CrTe4Ti (C2/m) by r²SCAN+rVV10 -> magnetization 0.19 T, spin polarisation P(EF) 34 %